Crystal	System	Functional	Remark	Result
hydrogen interstitial (H_i) in a-In-Ga-Zn-O with In:Ga:Zn = 3:1:1	mean over sites	DD-PBE0	a learned potential made the glass; not checked against measurements; only 6 of 32 sites gave a value; a larger cell would probably lower r2SCAN's barrier at most sites	ΔE‡ of the lowest-barrier hop from H on metal to hydroxyl, defect charge -1 0.79 eV
gas-phase reaction [B(OH)3]2 → 2 B(OH)3	-	a collision-limit estimate on PBE0-D3(BJ)	not checked against measurements; the dimer is a loose pair	upper bound on log10(k∞/s⁻¹) at 200 °C 12.6
amorphous InGaZnO4 of low density (5.53 g/cm³)	Ga atom (bonded to 4 O; 2.96 Å from the defect) at an O vacancy holding one H (charge +1; as H on metal; the missing O was bonded to 2 In and 1 Ga; nearest metals Ga at 2.0 Å, In at 2.1 Å, In at 2.7 Å, Ga at 3.0 Å and Zn at 3.3 Å)	r2SCAN meta-GGA	not checked against measurements; a learned potential made the glass; without the cell's charged background, about 0.2 eV higher per unit of positive charge; with the core hole its sign may differ	initial-state Ga 1s core-level shift (CLS) from the mean Ga binding energy in the defect-free film 0.12 eV; change in the atom's initial-state Ga 1s binding energy on introducing the defect 0.25 eV
RP Ba2TiO4	(001) film at -2% biaxial strain, space group I4/mmm, the ideal Ruddlesden-Popper cell's axes a ≤ b	DFT (PBEsol)	the same calculation in PBEsol on the r2SCAN+rVV10 structure missed its lab check	high-frequency dielectric constant along a 5.42; high-frequency dielectric constant along b 5.42; high-frequency dielectric constant along c 4.99